Simulation summary

When triclinic C28H36S2 [P-1] is calculated with r2SCAN+rVV10, the density-of-states mass of conduction electrons is 4.8 m_e, the effective density of states in the conduction band at 300 K is 2.7e+20 per cm³, the E_CB2 − E_CB1 is 0.19 eV, the effective mass of holes is 4.3 m_e, the hole DOS effective mass is 6.4 m_e and the VB effective density of states at 300 K is 4e+20 per cm³.